Relaxed structures from a DFT study of an O vacancy near the interface of Al2O3 on Al0.25Ga0.75N(0001)

They can include metastable forms and reference structures, such as a clean host or a free molecule. Learned potentials proposed many of the starting structures, and made any amorphous part.

A periodic cell (Al142Ga112H8N150O157, charge +1, net moment 1 μB), relaxed in HSE06:
569
Lattice="11.037 11.47 0 -11.92 11.47 0 -0.3357 -0.4538 23.5157" pbc="T T T"
N -8.431 12.356 0.02
N 3.048 12.359 0.019
N -6.346 14.65 0.042
N 5.135 14.651 0.046
N 2.528 3.998 0.124
N -0.529 4.795 0.124
N -3.637 5.496 0.075
N 0.8 10.094 0.067
N 2.088 15.471 0.127
N -0.97 16.266 0.124
N -4.079 16.966 0.071
N 0.362 21.564 0.066
N 0.356 1.683 0.208
N 4.71 6.291 0.204
N -4.561 8.594 0.196
N 6.919 8.596 0.189
N -0.086 13.155 0.209
N -3.199 13.869 0.162
N 8.283 13.869 0.159
N 4.268 17.761 0.215
N 1.732 7.083 0.283
N -1.439 7.846 0.329
N -7.534 9.329 0.264
N 3.945 9.331 0.254
N -2.365 10.924 0.339
N 9.115 10.925 0.33
N -5.387 11.634 0.328
N 6.092 11.636 0.322
N 1.292 18.553 0.29
N -1.88 19.317 0.331
Al -6.748 12.929 0.734
Al 4.73 12.931 0.731
Ga -9.74 13.65 0.732
Ga 1.74 13.651 0.73
Ga -4.574 15.191 0.693
Ga 6.906 15.19 0.693
Ga -1.004 3.006 0.759
Ga 1.221 5.257 0.81
Ga -1.91 6.003 0.813
Ga -4.942 6.763 0.79
Al 3.484 7.576 0.847
Ga -8.915 10.624 0.769
Ga 2.565 10.627 0.761
Ga -0.522 11.343 0.816
Ga -1.445 14.477 0.76
Ga -7.602 15.936 0.769
Ga 3.878 15.934 0.775
Ga 0.78 16.727 0.814
Ga -2.351 17.473 0.813
Ga -5.384 18.237 0.781
Ga -0.965 22.811 0.813
Ga 0.354 8.355 0.856
Ga -2.813 9.094 0.906
Ga 8.664 9.097 0.901
Al -5.816 9.836 0.873
Al 5.661 9.838 0.863
Al -3.64 12.19 0.892
Al 7.839 12.189 0.885
Al 3.043 19.043 0.859
Ga -0.087 19.825 0.859
N -0.968 2.971 2.711
N 4.309 4.491 2.728
N -4.962 6.801 2.744
N 6.516 6.8 2.736
N 3.393 7.562 2.734
N 5.653 9.893 2.748
N -8.932 10.67 2.729
N 2.545 10.672 2.722
N -6.755 12.865 2.678
N 4.724 12.867 2.675
N -9.772 13.64 2.706
N 1.706 13.643 2.705
N -1.411 14.443 2.712
N -4.529 15.198 2.691
N 6.95 15.198 2.692
N 3.869 15.963 2.734
N 2.951 19.033 2.745
N 1.234 5.304 2.761
N -1.873 6.016 2.767
N 0.387 8.31 2.796
N -2.761 9.092 2.822
N 8.719 9.092 2.818
N -5.825 9.893 2.758
N -0.536 11.374 2.757
N 10.944 11.372 2.756
N -3.685 12.155 2.769
N 7.795 12.154 2.763
N 0.793 16.776 2.766
N -2.314 17.486 2.767
N -0.053 19.78 2.8
Ga 2.543 3.977 3.346
Ga 4.746 6.286 3.349
Ga 3.861 9.369 3.345
Al -5.424 11.655 3.345
Al 6.054 11.655 3.337
Al -8.483 12.403 3.342
Al 2.996 12.403 3.337
Ga -6.288 14.665 3.322
Ga 5.191 14.665 3.323
Ga 2.103 15.448 3.349
Ga 0.359 1.698 3.358
Ga -0.535 4.749 3.381
Ga -3.653 5.504 3.361
Al 1.676 7.047 3.373
Ga -1.416 7.809 3.385
Ga -4.532 8.581 3.413
Ga 6.946 8.581 3.403
Ga -7.616 9.368 3.357
Ga 0.804 10.119 3.399
Ga -2.321 10.892 3.397
Ga 9.158 10.891 3.394
Ga -0.081 13.171 3.358
Ga -3.191 13.948 3.357
Ga 8.287 13.947 3.354
Ga -0.976 16.22 3.384
Ga -4.095 16.975 3.357
Ga 4.305 17.756 3.36
Al 1.235 18.517 3.383
Ga -1.857 19.279 3.384
Ga 0.363 21.588 3.404
N -5.405 11.651 5.249
N 6.073 11.65 5.239
N 0.307 1.721 5.318
N -2.702 2.478 5.314
N 2.538 3.976 5.299
N -0.558 4.708 5.34
N -3.674 5.547 5.315
N -6.69 6.319 5.319
N 4.788 6.315 5.307
N 1.658 7.038 5.272
N -1.45 7.841 5.335
N -7.644 9.391 5.31
N 3.833 9.39 5.295
N 0.82 10.13 5.344
N 9.168 10.84 5.348
N -8.521 12.368 5.262
N 2.958 12.37 5.255
N -0.134 13.195 5.316
N -3.142 13.948 5.317
N -6.281 14.684 5.282
N 5.197 14.687 5.282
N 2.098 15.45 5.302
N -0.997 16.179 5.344
N -4.114 17.015 5.312
N 1.22 18.509 5.284
N -1.888 19.31 5.337
N -4.497 8.566 5.365
N 6.982 8.563 5.354
N -10.656 10.129 5.352
N -2.312 10.842 5.35
Ga 2.091 2.193 5.946
Al -0.981 2.959 5.942
Ga -4.069 3.736 5.915
Ga 4.314 4.508 5.885
Ga 1.216 5.256 5.943
Ga -1.88 6.029 5.919
Al -4.953 6.809 5.913
Al 6.524 6.807 5.904
Ga -8.054 7.587 5.924
Ga 3.422 7.585 5.907
Ga 0.341 8.331 5.933
Al -2.749 9.089 5.933
Al 8.727 9.085 5.926
Ga -5.853 9.871 5.922
Ga 5.625 9.87 5.909
Al -8.931 10.635 5.932
Al 2.546 10.634 5.921
Ga -3.639 12.153 5.926
Ga 7.836 12.152 5.919
Ga -6.751 12.901 5.904
Ga 4.729 12.901 5.898
Ga 1.651 13.664 5.944
Al -1.42 14.431 5.946
Ga -4.51 15.206 5.915
Ga 3.874 15.979 5.892
Ga -2.32 17.498 5.919
Ga -0.099 19.8 5.941
Ga -0.095 -0.081 5.963
Ga -0.535 11.392 5.961
Ga 0.777 16.726 5.952
N 4.265 4.497 7.827
N -4.95 6.813 7.803
N 6.526 6.807 7.792
N -2.731 9.104 7.831
N 8.744 9.096 7.823
N -8.914 10.614 7.84
N 2.562 10.611 7.823
N 3.825 15.972 7.835
N -0.064 -0.054 7.927
N 2.053 2.227 7.929
N -0.986 2.906 7.854
N -4.046 3.704 7.869
N 1.244 5.231 7.919
N -1.865 6.016 7.861
N -8.049 7.633 7.884
N 3.425 7.627 7.858
N 0.341 8.322 7.882
N -5.901 9.883 7.877
N 5.577 9.878 7.858
N -0.504 11.424 7.92
N -3.641 12.181 7.889
N 7.834 12.177 7.879
N -6.768 12.919 7.861
N 4.714 12.919 7.851
N 1.614 13.702 7.923
N -1.424 14.38 7.86
N -4.486 15.173 7.869
N 0.807 16.701 7.931
N -2.306 17.485 7.862
N -0.096 19.791 7.896
Ga -6.724 6.303 8.416
Ga 4.747 6.304 8.399
Ga -4.521 8.623 8.44
Ga 6.95 8.618 8.429
Ga -6.297 14.711 8.432
Ga 5.182 14.708 8.435
Al 0.321 1.691 8.534
Al -2.736 2.45 8.452
Al 2.565 3.977 8.466
Ga -0.577 4.721 8.495
Ga -3.64 5.526 8.463
Ga 1.673 7.06 8.495
Ga -1.425 7.797 8.501
Al -7.627 9.388 8.487
Al 3.849 9.379 8.464
Ga -10.669 10.098 8.54
Ga 0.805 10.099 8.531
Ga -2.287 10.891 8.498
Ga 9.179 10.883 8.485
Ga -5.423 11.67 8.505
Ga 6.052 11.662 8.497
Ga -8.529 12.397 8.52
Ga 2.951 12.394 8.505
Al -0.113 13.164 8.538
Al -3.174 13.925 8.456
Al 2.128 15.443 8.477
Ga -1.016 16.193 8.502
Ga -4.084 16.997 8.459
Ga 1.235 18.525 8.51
Ga -1.87 19.266 8.499
N -2.71 2.469 10.336
N -6.713 6.286 10.34
N 4.752 6.285 10.316
N -3.144 13.949 10.343
N 2.644 3.99 10.375
N -3.67 5.54 10.413
N -4.545 8.708 10.379
N 6.922 8.692 10.366
N -7.633 9.435 10.403
N 3.844 9.411 10.364
N -2.267 10.89 10.448
N 9.19 10.872 10.433
N -6.318 14.748 10.371
N 5.159 14.743 10.372
N 2.21 15.453 10.389
N -4.116 17.012 10.41
N -1.866 19.233 10.449
N 0.29 1.677 10.489
N -0.607 4.698 10.467
N 1.684 7.039 10.467
N -1.422 7.763 10.45
N -10.621 10.051 10.525
N 0.845 10.051 10.498
N -5.464 11.689 10.474
N 6.011 11.672 10.462
N -8.558 12.373 10.511
N 2.925 12.363 10.476
N -0.137 13.158 10.491
N -1.048 16.176 10.477
N 1.252 18.502 10.489
Ga -4.077 3.718 10.909
Ga 1.228 5.215 10.873
Ga 6.483 6.862 10.938
Ga -4.517 15.194 10.911
Ga 0.791 16.67 10.889
Ga 2.064 2.252 11.049
Al -1.032 2.935 11.034
Al 4.375 4.571 10.962
Ga -4.973 6.869 10.953
Ga -7.984 7.6 10.977
Ga 3.482 7.596 10.974
Ga -2.731 9.113 10.998
Ga 8.724 9.097 10.989
Al -5.879 9.921 10.991
Al 5.581 9.902 10.984
Ga -3.635 12.168 11.049
Ga 7.827 12.159 11.047
Ga -6.797 13.004 11.032
Ga 4.679 12.985 11.02
Al -1.459 14.407 11.034
Al 3.941 16.033 10.982
Ga 0.335 8.263 11.135
Al -8.931 10.627 11.14
Al 2.549 10.604 11.105
Ga -12.013 11.28 11.132
Ga 1.646 13.701 11.059
Ga -0.112 19.719 11.139
Ga -1.941 6.01 11.162
Ga -0.501 11.294 11.176
Ga -2.39 17.483 11.167
H -3.607 12.205 12.591
H 7.883 12.186 12.587
O 1.149 5.04 12.702
O -4.862 7.349 12.719
O 6.544 7.308 12.713
O -6.127 9.934 12.748
O 5.316 9.883 12.725
O 6.896 14.842 12.742
O -7.178 16.236 12.719
O 4.296 16.233 12.749
O 0.717 16.442 12.719
O 3.841 7.449 12.782
O -7.583 7.5 12.783
O -2.404 8.966 12.823
O 4.306 13.49 12.841
O -4.576 14.845 12.754
O -2.92 20.373 12.814
O -1.084 2.989 12.859
O 2.59 10.79 12.904
O -7.173 13.526 12.869
O -1.505 14.432 12.866
O -0.79 22.108 12.941
O 1.861 2.515 12.954
O -2.462 6.109 13.004
O 0.234 7.898 13.046
O -0.243 10.742 12.986
O -8.912 10.869 13.046
O 1.447 13.886 12.987
O -2.942 17.557 13.007
O -0.238 19.305 13.034
Al -3.298 7.64 13.549
Al -3.834 19.061 13.54
Al 5.258 14.849 13.622
Al -6.209 14.897 13.614
Al -2.729 2.843 13.748
Al 0.476 3.629 13.654
Al -6.125 8.274 13.704
Al 5.282 8.268 13.691
Al -3.145 14.312 13.727
Al 0.087 15.01 13.662
Al 3.976 5.999 13.811
Al 0.836 6.401 13.784
Al 4.163 10.725 13.833
Al 3.562 17.511 13.791
Al 0.391 17.819 13.783
Al -0.891 9.211 13.934
Al -7.269 10.705 13.857
Al -1.447 20.533 13.943
Al 2.899 13.623 13.979
Al -8.614 13.78 13.953
Al -10.505 10.984 14.073
Al 1.147 11.161 14.18
O -0.355 5.341 14.584
O -3.25 12.747 14.622
O 8.279 12.732 14.614
O -0.817 16.81 14.59
O 1.977 17.637 14.633
O 2.392 6.17 14.662
O -4.499 8.548 14.747
O 6.951 8.532 14.746
Al -2.143 5.697 14.796
O 5.114 11.858 14.808
O 3.732 14.985 14.845
O -7.782 15.144 14.834
Al -2.592 17.16 14.793
O -6.363 6.774 14.915
O 5.087 6.758 14.92
O -7.19 9.307 14.897
O 4.233 9.296 14.868
O -6.553 11.936 14.93
O -2.438 3.946 15.048
O -1.88 7.597 14.987
O 2.672 12.152 14.992
O 0.007 12.284 15.049
O -2.917 15.408 15.043
O -2.318 19.064 14.978
O 0.536 0.724 15.053
O 0.749 9.662 15.121
O -1.992 10.205 15.112
O 9.476 10.171 15.101
O -5.277 14.374 15.102
O 6.282 14.363 15.067
O 0.294 21.025 15.099
Al -1.741 11.928 15.244
Al 9.759 11.889 15.234
O 0.836 3.33 15.374
Al 6.621 12.536 15.421
Al -4.883 12.571 15.436
O 0.422 14.829 15.398
O -3.95 5.836 15.53
O -4.402 17.314 15.516
Al -3.45 9.523 15.822
Al 7.999 9.52 15.822
Al -4.951 7.226 16.012
Al 6.496 7.223 16.007
Al -3.962 4.121 16.181
Al -4.415 15.602 16.188
Al -0.118 4.73 16.326
Al -0.546 16.219 16.323
Al 2.347 6.353 16.429
O -4.248 10.981 16.359
O 7.276 10.991 16.39
Al 4.09 12.217 16.352
Al 1.936 17.814 16.405
Al 0.592 1.922 16.541
Al 0.126 13.405 16.55
Al -7.424 9.024 16.588
Al 4.027 9.025 16.561
Al -7.229 12.266 16.586
Al 3.923 15.32 16.588
Al -7.554 15.379 16.587
O -1.112 1.28 16.734
O -8.936 8.094 16.721
O 2.507 8.102 16.734
O -1.728 5.679 16.807
Al 0.99 9.121 16.77
O -1.602 12.775 16.756
O -2.17 17.154 16.805
O 0.308 17.64 16.831
Al 0.545 20.526 16.764
O 0.733 6.131 16.873
Al -1.822 7.461 16.913
Al -2.278 18.933 16.916
O -3.482 8.166 16.973
O 5.732 12.796 17.022
O -3.936 19.627 16.967
O -5.638 12.832 17.11
O -8.059 13.745 17.129
O 3.393 13.726 17.139
O -6.148 7.937 17.233
O 5.306 7.937 17.224
O -5.977 15.9 17.246
O 5.503 15.869 17.229
O 3.265 5.122 17.303
O -0.669 8.777 17.294
O -7.488 10.667 17.337
O 3.964 10.658 17.299
O 2.834 16.576 17.278
O -1.12 20.242 17.297
O -0.177 3.398 17.545
O -0.628 14.891 17.551
O -2.964 3.684 17.66
O -3.417 15.17 17.669
Al -1.832 2.368 17.923
Al -4.655 11.695 17.942
Al 6.739 11.743 17.915
O -10.356 12.78 17.965
O 1.074 12.791 17.987
Al -2.279 13.863 17.952
O -9.909 9.784 18.339
O 1.566 9.807 18.36
Al -2.393 5.229 18.554
O -3.374 12.562 18.649
O 8.085 12.551 18.604
Al -2.834 16.711 18.562
O -1.751 7.104 18.848
Al -8.649 13.713 18.833
Al 2.843 13.705 18.819
O -2.192 18.572 18.852
Al -6.403 7.573 18.955
Al 5.065 7.586 18.951
Al -1.189 9.214 18.968
Al -1.629 20.686 18.971
O -5.541 10.689 19.095
O 5.915 10.708 19.086
Al -10.378 11.371 19.081
Al 1.093 11.389 19.1
Al -6.027 16.021 19.076
Al 5.455 16.006 19.052
O 2.105 3.589 19.212
O -2.792 10.014 19.193
O 8.696 10.013 19.226
Al 4.092 10.571 19.217
O -0.622 10.923 19.19
O 1.676 15.061 19.212
Al 2.491 16.689 19.247
O -1.059 22.398 19.166
Al 0.276 3.373 19.339
Al 2.924 5.224 19.253
O 4.648 5.922 19.312
O -7.727 8.73 19.261
O 3.74 8.734 19.262
Al -7.36 10.559 19.273
Al -0.148 14.847 19.34
O 4.211 17.381 19.294
O 1.244 18.03 19.348
O 1.684 6.564 19.359
O -0.902 2.053 19.463
O -0.83 4.841 19.483
Al 1.941 8.369 19.525
O -8.492 11.991 19.46
O 2.96 11.995 19.469
O -1.335 13.541 19.484
O -7.134 14.661 19.53
O 4.353 14.659 19.534
O -1.269 16.315 19.492
Al 1.506 19.832 19.526
O -3.944 5.107 19.571
Al -2.038 11.877 19.59
Al 9.417 11.859 19.564
O -4.383 16.587 19.582
Al -0.186 6.571 19.688
Al -4.346 9.576 19.739
Al 7.115 9.605 19.731
Al -0.628 18.043 19.698
O -4.983 7.998 19.823
O 6.491 8.018 19.811
O 0.114 8.424 19.951
O -0.322 19.896 19.952
O -10.321 11.114 21.002
O 1.145 11.126 21.02
O 0.543 3.532 21.218
O 3.043 5.032 21.175
O -7.491 10.523 21.202
O 3.983 10.53 21.19
O -5.208 13.47 21.226
O 6.274 13.476 21.226
O 0.112 15.013 21.221
O 2.605 16.51 21.175
O -9.429 8.585 21.343
O 2.043 8.59 21.343
O -2.625 11.997 21.301
O 8.848 11.999 21.285
O -8.523 13.667 21.421
O 2.964 13.673 21.43
Al -6.696 14.322 21.432
Al 4.784 14.325 21.429
O -6.13 16.146 21.415
O 5.349 16.15 21.427
O -2.543 3.764 21.48
Al -3.89 5.04 21.518
O -0.674 6.281 21.452
O -4.231 9.662 21.504
O 7.237 9.674 21.5
O -2.985 15.234 21.483
Al -4.329 16.515 21.522
O -1.114 17.756 21.458
O -3.464 6.836 21.612
O -6.661 7.553 21.604
O 4.817 7.558 21.599
O -1.456 9.197 21.625
Al 0.474 9.522 21.633
Al -8.741 11.843 21.563
Al 2.741 11.845 21.554
O -3.907 18.314 21.611
O -1.893 20.668 21.627
Al 0.034 20.986 21.632
Al -0.889 4.464 21.729
Al -1.328 15.934 21.726
Al 2.234 3.553 21.758
Al -4.857 7.983 21.773
Al 6.619 7.993 21.761
Al -3.594 13.509 21.785
Al 7.888 13.508 21.781
Al 1.801 15.028 21.76
Al 4.465 5.811 21.852
Al -7.813 8.912 21.919
Al 3.665 8.923 21.903
Al 4.025 17.277 21.866
Al -1.853 7.457 22.018
Al -2.728 10.394 22.039
Al 8.748 10.396 22.026
Al -2.297 18.931 22.021
H 0.012 1.21 22.705
H -0.428 12.679 22.706
H 1.365 6.653 22.78
H -5.691 11.159 22.82
H 5.784 11.162 22.814
H 0.927 18.122 22.787
